Simulation summary

AgAuLiPO4 in I-4 / DFT (PBEsol) / atomic volume: 12.2 Å3/atom
VWRu6 in #187, W_{Ru}⁰ center (site 2 of 2), 24-atom cell, from the pure elements / hybrid DFT (HSE06) (remark: doubtful: it includes the strain energy of another functional's geometry) / E_form: -0.33 eV
CsTcCl6 in #166, Tc_{i}⁰ center, 32-atom cell / rMS-RPBEl / N(E) within ~0.4 eV of E_F: 0.972 states/eV per atom
NbW7 in #166 / HISS / N(E) within ~0.4 eV of E_F: 0.261 states/eV per atom
(100) RuNbO4 surface in #113, 4.8 Å film / SG4 / electron work function: 5.73 eV
(11-20) β-NaN3 surface, 10.9 Å film / MACE-MPA-0 (machine-learned potential) / surface formation energy: 0.36 J m-2
Al2In4PAs5 in #1 / hybrid DFT (HSE06) / mixing enthalpy with respect to R3 In6PAs5 and R3 Al6PAs5: 7.194 meV atom⁻¹
NbMo in #129 / DFT (r2SCAN) / N(E) within ~0.2 eV of E_F: 0.603 states/eV per atom
Ba2ThCu2Se5 in C2/m / DFT (PBEsol) (remark: without LO-TO splitting) / highest-frequency Γ mode without LO–TO splitting: 215 cm^-1
(010) TiNb2Mo3 surface in #35, 6.8 Å film / r2SCAN+D3(BJ)-ATM / electron work function: 4.68 eV
Mn2ZnC in #194 / PET-OMat-S (machine-learned potential) / elastic stiffness constant C44: 85.90 GPa / Voigt-Reuss-Hill Poisson ratio ν_VRH: 0.271
(001) Ta6W5Al surface in #71, 20.5 Å film / DFT (r2SCAN) / surface formation energy: 3.15 J m-2
(100) Sr2CdAs2 surface in #36, 4.4 Å film / hybrid DFT (HSE06) / surface formation energy: 0.76 J m-2
PaO2 in Fm-3m, (111) surface, 12.5 Å film / r2SCAN+D4 / surface formation energy: 1.27 J m-2
Nb2FeB2 in #127, Pt_{Fe} center, 1 in 6 / MACE-MPA-0 (machine-learned potential) / substitutional energy: -0.46 eV
Eu2Zn3In in #8 / DFT (PBEsol) / theoretical band gap: 0.00 eV